Computed values

Hf3O4H4 (space group P21/m) by r2SCAN => magnetic moment 0.00 μB per atom
NiVTeS3 (space group P3) by r2SCAN+rVV10 (remark: the magnetic order is undecided) => magnetic moment 0.19 μB per atom